Computed values

According to r²SCAN ΔSCF, F replacing O complexed with C replacing O in α-aluminum(III) oxide in R-3c (charge -3, atom: F with 2 Al at 1.78 to 1.89 Å and 2 O at 2.26 to 2.28 Å, part of the defect) (remark: such values missed their lab check, which had only other elements) has a ΔE<sub>B</sub>(F 1s) relative to F_O (q = +1) of -4.32 eV, an initial-state term of ΔE<sub>B</sub>(F 1s) (reference: F on the O site, defect charge +1) of -4.14 eV and a core-hole screening contribution to the F 1s binding-energy shift with respect to substitutional F_O with charge +1 of -0.18 eV.